Simulation summary

[PBEsol] α-cristobalite SiO2(101) at a coverage of 4.9 NH2 nm⁻², band of the rock of CH3 bonded to Si (mixed with the antisymmetric Si-C stretch of CH3 bonded to Si; the 3rd highest in wavenumber of 3 such; 2 modes per cell) at the reacting site after the step N-H* + SiMe3(NMe2) → N-SiMe3* + HNMe2, 1.6 nm² cell (remark: not checked against measurements; one of several forms of this termination; the product may have lower forms): infrared intensity (per cell, field normal to the surface) = 0.4 km/mol
[PBEsol] Si(110) with adsorbed H covering the rest of the surface, band of the antisymmetric deformation of GeH3 bonded to Si (2 modes per cell) at the reacting site after the step GeH4(g) → GeH3* + H* (at two bonded surface atoms (bare Si and bare Si)), 1.3 nm² cell (remark: not checked against measurements; the product may have lower forms): infrared intensity (per cell, field normal to the surface) = 1.8 km/mol